First-principles data

When Al2GaIn3Sb6 [P3m1] is calculated with PET-MAD-S 1.6+D3(BJ) (machine-learned potential), the Hill-averaged shear modulus G_H is 23.81 GPa, the Hill-averaged Young's modulus is 61.30 GPa, the c11 is 82.86 GPa, the c12 is 34.23 GPa, the c13 is 24.99 GPa and the c33 is 98.19 GPa.

We ran SevenNet-0 (machine-learned potential) on BaGe2Rh3 [P6/mmm] (remark: without LO-TO splitting) and found that its highest phonon wavenumber at q = 0 (without LO–TO splitting) is 208 cm⁻¹.